Computed values

Crystal	Symmetry	Case	Theory	Remark	Result
TaRu<sub>4</sub>Al<sub>4</sub>	Cmmm, #65	(010)-oriented surface	the study of adsorption in HSE06 (starting from r2SCAN's structures)	-	energy of hydrogen adsorption with the Heyd–Scuseria–Ernzerhof (HSE06) functional -0.14 eV; ΔE<sub>ads</sub>(CO) at the HSE06 level -0.56 eV; HSE06 adsorption energy of H relative to that of CO 0.42 eV
Ir3Pt2Bi2Sb4	P-3m1	-	r2SCAN+D4	-	volume 21.6 A^3/atom
Cs2TiS3	Cmcm	-	derived from HSE06, and from the study of self-trapping (r2SCAN+rVV10, with the carrier's self-interaction removed)	-	computed energy gap minus the level depth of the self-trapped hole polaron 1.46 eV
La<sub>3</sub>InHf<sub>5</sub>Se<sub>3</sub>S<sub>10</sub>	C2/m, #12	-	r2SCAN	-	mass density 6.20 g/cc; E<sub>coh</sub> 5.68 eV per atom; density of states at the Fermi energy 0.274 per eV per atom
In<sub>2</sub>W<sub>2</sub>O<sub>7</sub>	P2<sub>1</sub>/c, #14	-	r2SCAN	-	ΔH<sub>f</sub> -1.93 eV per atom
La<sub>21</sub>Ga<sub>20</sub>	Cmmm, #65	-	r2SCAN+rVV10	the magnetic order is undecided	net magnetization 0.10 Bohr magnetons per atom
YHf<sub>2</sub>Zr<sub>10</sub>C<sub>8</sub>O<sub>8</sub>	C2/m, #12	-	r2SCAN	-	ΔH<sub>f</sub> -2.11 eV per atom
Ca<sub>2</sub>HfO<sub>4</sub>	P4<sub>1</sub>22, #91	-	r2SCAN	-	ΔH<sub>f</sub> -3.49 eV per atom
zirconium digermanide	Cmcm, #63	(021)-oriented surface	r2SCAN	-	E<sub>vac</sub> − E<sub>F</sub> 4.67 eV
Mg2Hg8SeS9	P1	-	r2SCAN+rVV10	-	volume 23.1 A^3/atom
Li<sub>2</sub>TeF<sub>6</sub>	P-31m, #162	-	r2SCAN	-	volume 11.4 A^3/atom
Mn<sub>5</sub>Sc<sub>3</sub>Ti<sub>4</sub>O<sub>16</sub>	P2, #3	neutral oxygen vacancy, O-rich conditions	r2SCAN	-	ΔE<sub>f</sub> 5.74 eV
Mg<sub>2</sub>ZnP<sub>2</sub>	I-42d, #122	-	r2SCAN	-	mass density 2.85 g/cc; energy relative to competing phases 34 meV per atom; E<sub>coh</sub> 2.96 eV per atom
AgBS<sub>2</sub>	I-42d, #122	-	r2SCAN+rVV10	-	B<sub>0</sub> 102 GPa
Cu<sub>3</sub>AsTe<sub>4</sub>	I-42m, #121	-	r2SCAN+rVV10	-	G-modulus 22 GPa; Young's modulus E 59 GPa
ScAlTeO<sub>6</sub>	P4<sub>2</sub>nm, #102	-	r2SCAN+rVV10	-	net magnetization 0.00 Bohr magnetons per atom